Calculated properties

According to HSE06 on r2SCAN geometries, an O atom (bonded to 2 In, 1 Ga and 1 Zn; 3.17 Å from the defect) at interstitial H (charge +1; as a hydroxyl; nearest metals Zn at 2.4 Å, In at 2.7 Å, Zn at 2.9 Å, Ga at 3.0 Å and Zn at 3.0 Å) in amorphous InGaZnO4 (cooled at 3 K/ps) (remark: such values missed their lab check; a learned potential made the glass; includes a lasting rearrangement of the glass) has a ¹⁷O quadrupolar coupling constant C_Q of 4.34 MHz.